Calculated properties

We ran LAK on r2SCAN geometries on an O atom (bonded to 2 In and 2 Zn; 3.93 Å from the defect) at an O vacancy with one H 2.9 Å away (charge -1; as H on metal; the missing O was bonded to 2 In, 1 Ga and 1 Zn; the metals nearest to the vacant site are In at 1.4 Å, Ga at 1.7 Å, In at 2.5 Å, Zn at 2.5 Å and In at 3.6 Å) in amorphous 3:1:1 indium-gallium-zinc oxide (remark: such values missed their lab check; a learned potential made the glass; metals trap two of the electrons, and in HSE06 such forms are almost never as stable as charge +1) and found that its C_Q(¹⁷O) is -2.09 MHz.

When the reaction Ru(C2H5)Cp(CO)2* → Ru(C2H4)Cp(CO)2* + H* on Ru(10-15) is calculated with harmonic transition-state theory on optB88-vdW//rev-vdW-DF2 (remark: the same calculation in rev-vdW-DF2 missed its lab check on barriers; an adsorbate's ring lies on the surface, and has nearly left its metal), the log10 of the reverse reaction rate per site in s⁻¹ at unit coverages and 300 °C is -10.3.

When a free-standing 0.42 nm diameter [0001] nanowire of Ni2Al3 (space group P-3m1) (5 atoms per repeat, as Al3Ni2, 300 K, current along the wire) is calculated with RPBE on rescaled r2SCAN geometries (remark: not checked against measurements; run without spin, though it may be magnetic), the conductance in the ballistic limit (Fermi energy shifted by -0.2 eV) is 1.91 G₀, the conductance in the ballistic limit (Fermi energy shifted by -0.1 eV) is 2.01 G₀, the conductance in the ballistic limit (Fermi energy shifted by +0.1 eV) is 2.96 G₀ and the conductance in the ballistic limit (Fermi energy shifted by +0.2 eV) is 2.81 G₀.

We ran r2SCAN+rVV10 on a Pca2_1 ZrO2 (001) slab in vacuum (6 cation layers) (polar c axis, 1×2 supercell, 2 OH⁻ adsorbed on the positive surface and as many H⁺ on the negative, 2 Nd substituting for Zr and 1 O vacancy, all per 53 Å² cell, dopants in the central layers) (remark: not checked against measurements) and found that its average bond-vector distortion on doping, cation layer 1 counted from the P⁺ face is 0.03 Å, its average bond-vector distortion on doping, cation layer 2 counted from the P⁺ face is 0.05 Å, its average bond-vector distortion on doping, cation layer 3 counted from the P⁺ face is 0.19 Å, its average bond-vector distortion on doping, cation layer 4 counted from the P⁺ face is 0.42 Å, its average bond-vector distortion on doping, cation layer 5 counted from the P⁺ face is 0.54 Å and its average bond-vector distortion on doping, cation layer 6 counted from the P⁺ face is 0.50 Å.

We ran r2SCAN on SiC (space group P6_3mc) (wurtzite phase, under uniaxial tensile stress in the [0001] direction) and found that its volume strain ε_V in tension at ε = 15% is 14.2 %, its volume strain ε_V in tension at ε = 16.2% is 15.5 % and its volume strain ε_V in tension at ε = 17.5% is 16.9 %.

We ran LAK + Landauer transport on the fcc Rh Σ9 (221)[1-10] symmetrical tilt grain boundary containing Mo (substitutional solute on the Rh site, 2.31 atoms nm⁻²) (remark: the same calculation in r2SCAN missed its lab check on pure metals' clean boundaries; may not be converged) and found that its ΔRA relative to the clean boundary is 0.1 fΩ m², its Sharvin-corrected specific resistance is 0.497 fΩ m², its ⟨R⟩, average electron reflection probability is 53.1 % and its Landauer conductance per unit area is 1.068 ×10¹⁵ S/m².

When an F atom (bonded to Si of the surface) of reacted PF5 (split into F4HOP (with OH from the slab, with no bond to the surface) and F (on Si)) on OH-terminated α-cristobalite SiO2(101) bearing 4.9 single Si–OH groups per square nanometer (at a coverage of 0.61/nm²) is calculated with HSE06 ΔSCF on r2SCAN+rVV10 geometries (remark: not checked against measurements; other products may be lower), the core-level F 1s binding-energy shift relative to F bonded to P in gaseous PF5, a mean over 5 such atoms is -2.41 eV.

When one impact of a neutral 5 eV F atom on free-standing single-layer hexagonal BN (θ = 0°, impact parameters 0.71 Å to the topmost B and 0.73 Å to the topmost N, T = 0 K, depth z positive into the slab from the highest host atom, z < 0 above it) is calculated with r2SCAN molecular dynamics (remark: one trajectory, not a mean), the depth of the incident particle at 1.2 fs is -2.96 Å, the depth of the incident particle at 9.6 fs is -2.33 Å, the depth of the incident particle at 17.8 fs is -1.70 Å, the depth of the incident particle at 27.7 fs is -1.13 Å, the depth of the incident particle at 33.8 fs is -1.11 Å and the depth of the incident particle at 74.4 fs is -1.33 Å.

We ran PBE0-D3(BJ)//ωB97X-D3(BJ) on the gas-phase protolysis Rh(acac)(cod) + CH3CH(CH3)OH → Rh(CH3CH(CH3)O)(cod) + Hacac (Hacac: acetylacetone (enol), acac: acetylacetonate, cod: 1,5-cyclooctadiene) (remark: the same calculation in ωB97M-V missed its lab check on transition metals' reaction enthalpies) and found that its enthalpy of reaction at 298 K is 117.6 kJ mol⁻¹.

When Zn in place of one Cu atom 1.8 Å below the Cu(100) surface is calculated with r2SCAN+rVV10 on rescaled rev-vdW-DF2 geometries (remark: the same calculation in rev-vdW-DF2 missed its lab check on pure metals), the substitution energy E_sub (Zn on the Cu site, elemental solid reference states) is -0.23 eV and the segregation energy relative to the equivalent site 5.4 Å below the surface (negative if this site is favored) is 0.04 eV.

We ran optB88-vdW//rev-vdW-DF2 on the reaction CHCHCH* → C2H2* + CH* on Al-terminated NiAl(100) (remark: not checked against measurements) and found that its ΔE_rxn (species adsorbed separately) is 0.25 eV.

When B_Si–H near the SiO2-on-Si(001) interface, model 2 (located in Si, interface 1 at a distance of 2.8 Å) is calculated with r2SCAN (remark: one site in one model; includes a wider rearrangement of the stack; not checked against measurements), the ΔE_rxn for passivation (ref. molecular H2, E_F at Si midgap, neg. = exothermic) is 0.33 eV.